Computed values

Crystal	Space group	System	Method	Longest center-to-vertex distance in the Zr coordination polyhedron [Å]	out-of-plane strain normal to (100) [%]
ordered Zr0.5Ti0.5Se2	#10	under biaxial strain of -3% in the (100) plane	rVV10	2.683	2.123